Q: What does HSE06 give for tetragonal Ti1 V1 W6 (P4/mmm) (remark: doubtful: it includes the strain energy of another functional's geometry)?
A: The formation energy per atom is -0.1 eV atom⁻¹.

Task: estimate the r²SCAN result for cubic Ga1 Ni1 Sn1 (F-43m).
Answer: formation energy per atom -0.2 eV atom⁻¹

Task: estimate the LAK result for tetragonal Ba4 Bi1 O1 P1 (I4mm) (remark: doubtful: it includes the strain energy of another functional's geometry).
Answer: formation energy per atom -1.6 eV atom⁻¹

Q: What does vdW-DF2 give for monoclinic Bi1 La1 Na2 Te4 (P2/m) (remark: doubtful: it includes the strain energy of another functional's geometry)?
A: The formation energy per atom is -1.0 eV atom⁻¹.

Task: estimate the MACE-MPA-0 (machine-learned potential) result for trigonal Al3 Rh2 (P-3m1).
Answer: formation energy per atom -0.9 eV atom⁻¹

Task: estimate the SevenNet-0 (machine-learned potential) result for tetragonal Cs2 I4 Se1 (I4/mmm).
Answer: formation energy per atom -1.1 eV atom⁻¹

Task: estimate the HSE06 result for cubic ordered Mg₀.₂₅Cd₀.₇₅Se (P-43m).
Answer: formation energy per atom -0.9 eV atom⁻¹

Q: What does PET-OMat-S (machine-learned potential) give for tetragonal Ga2 In1 Na1 S4 (I4/m)?
A: The formation energy per atom is -0.7 eV atom⁻¹.

Task: estimate the r²SCAN result for rhombohedral Cu1 Pd2 Sn4 (R-3m).
Answer: formation energy per atom -0.3 eV atom⁻¹

Task: estimate the HSE06 result for trigonal ordered Rb₀.₅K₂.₅P (P3m1).
Answer: formation energy per atom -0.2 eV atom⁻¹

Task: estimate the PBEsol result for rhombohedral Al1 B4 P1 Sb4 (R3m).
Answer: formation energy per atom 0.3 eV atom⁻¹

Q: What does PBEsol give for CaAg3B (P-6m2)?
A: The formation energy per atom is 0.2 eV atom⁻¹.